amorphous SiO2 with 4.1 OH per nm², reaction O-H* + O-SnI3* → (O)2SnI2* + HI (later ligand exchange; following O-H* + SnI4 → O-SnI3* + HI; the grafted Sn is bonded to one O of the surface), 1.45 nm² cell / transition-state theory on rev-vdW-DF2//r2SCAN+rVV10 (remark: r2SCAN+rVV10 missed its lab check on barriers; one patch of a glass that a learned potential made) / log₁₀[k(100 °C)/s⁻¹] for the barrier-crossing step -5.0 / log₁₀[k(200 °C)/s⁻¹] for the barrier-crossing step -1.3 / log₁₀[k(300 °C)/s⁻¹] for the barrier-crossing step 1.2 / log₁₀[k(400 °C)/s⁻¹] for the barrier-crossing step 2.9